Computed values

According to r²SCAN with HSE06 band edges, F on S's site in Sc2S3 in C2/m (site 4i at 0.26 0 0.76) has a (0/+) defect level above the top of the valence band of 1.90 eV and a donor ionization energy (0/+) of 0.01 eV.
At the r²SCAN with HSE06 band edges level, a hafnium vacancy in BaHfN2 in P4/nmm, no. 129 (remark: further charges may be stable) shows a (4-/3-) defect level above the top of the valence band of 1.66 eV and a (4-/3-) defect level below the bottom of the conduction band of 0.63 eV.
At the r²SCAN with HSE06 band edges level, aluminum replacing germanium in Ag2MgGeO4 in I-4, no. 82 shows an acceptor ionization energy (-/0) of 1.21 eV and a (-/0) defect level below the bottom of the conduction band of 0.77 eV.
According to r²SCAN+rVV10 with HSE06 band edges, N on Se's site in Cs2CdSn3Se8 in P212121 (site 4a at 0.02 0.11 0.74) (remark: further charges may be stable) has an acceptor ionization energy (-/0) of 1.02 eV and a (-/0) defect level below the bottom of the conduction band of 1.00 eV.
According to HSE06 hybrid DFT, selenium on the boron site in AgBSe2 in I-42d, no. 122 has a (3-/2-) defect level above the top of the valence band of 1.96 eV and a (3-/2-) defect level below the bottom of the conduction band of 0.66 eV.
According to HSE06 hybrid DFT, phosphorus replacing silicon in ZnGa2SiAs4 in I-42m, no. 121 has a (0/+) defect level above the top of the valence band of 1.40 eV, a donor ionization energy (0/+) of 0.28 eV, an acceptor ionization energy (-/0) of 1.48 eV and a (-/0) defect level below the bottom of the conduction band of 0.20 eV.
At the r²SCAN+rVV10 with HSE06 band edges level, Mg on Al's site in chalcopyrite InAlAs2 in I-42d shows an acceptor ionization energy (-/0) of 0.04 eV and a (-/0) defect level below the bottom of the conduction band of 1.60 eV.
At the HSE06 hybrid DFT level, Se vacancy in GaSe in C2/m (site 4i at 0.34 0 0.94) (remark: further charges may be stable) shows a (0/2+) defect level above the top of the valence band of 0.26 eV, a (0/2+) defect level below the bottom of the conduction band of 1.89 eV, an acceptor ionization energy (-/0) of 1.69 eV, a (-/0) defect level below the bottom of the conduction band of 0.47 eV, a (2-/-) defect level above the top of the valence band of 1.89 eV and a (2-/-) defect level below the bottom of the conduction band of 0.26 eV.
At the DD-RSH-CAM level, a selenium vacancy in In2TeSe2 in I4_1md, no. 109 shows a (0/2+) defect level above the top of the valence band of 0.80 eV, a (0/2+) defect level below the bottom of the conduction band of 1.91 eV, an acceptor ionization energy (-/0) of 2.29 eV, a (-/0) defect level below the bottom of the conduction band of 0.42 eV, a (2-/-) defect level above the top of the valence band of 2.35 eV and a (2-/-) defect level below the bottom of the conduction band of 0.36 eV.
At the r²SCAN with HSE06 band edges level, a calcium vacancy in Sr2CaO3 in P-3m1, no. 164 shows a (2-/-) defect level above the top of the valence band of 1.43 eV and a (2-/-) defect level below the bottom of the conduction band of 3.44 eV.
According to HSE06 hybrid DFT, arsenic replacing selenium in ZnSe (remark: further charges may be stable) has an acceptor ionization energy (-/0) of 0.65 eV and a (-/0) defect level below the bottom of the conduction band of 1.77 eV. In experiments on ZnSe (F-43m), the defect level above the valence band is 110 meV (for As, acceptor, approximate value).
According to HSE06 hybrid DFT, sulfur on the germanium site in GeS2 in P4_2/nmc, no. 137 has a (+/2+) defect level above the top of the valence band of 0.09 eV, a (+/2+) defect level below the bottom of the conduction band of 2.18 eV, a (0/+) defect level above the top of the valence band of 1.00 eV, a donor ionization energy (0/+) of 1.27 eV, an acceptor ionization energy (-/0) of 1.27 eV and a (-/0) defect level below the bottom of the conduction band of 0.99 eV.
At the DD-RSH-CAM level, a sulfur vacancy in orpiment (As2S3) (crystallographic site 4e, x/a = 0.39, y/b = 0.62, z/c = 0.9) (remark: further charges may be stable) shows a (0/2+) defect level above the top of the valence band of 0.73 eV, a (0/2+) defect level below the bottom of the conduction band of 2.30 eV, a (2-/0) defect level above the top of the valence band of 2.48 eV and a (2-/0) defect level below the bottom of the conduction band of 0.55 eV.
At the r²SCAN with HSE06 band edges level, nitrogen replacing tellurium in Sr2TeF2 in I4/mmm, no. 139 shows a (+/2+) defect level above the top of the valence band of 0.03 eV, a (+/2+) defect level below the bottom of the conduction band of 3.09 eV, a (-/+) defect level above the top of the valence band of 1.89 eV and a (-/+) defect level below the bottom of the conduction band of 1.23 eV.
According to r²SCAN with HSE06 band edges, indium replacing tin in Ta2FePtSn2 in I-42d, no. 122 has an acceptor ionization energy (-/0) of 0.10 eV and a (-/0) defect level below the bottom of the conduction band of 1.30 eV.
At the HSE06 hybrid DFT level, silicon replacing gallium in ordered In0.75Ga0.25N in Cm, no. 8 (remark: further charges may be stable) shows a (0/+) defect level above the top of the valence band of 1.02 eV and a donor ionization energy (0/+) of 0.00 eV.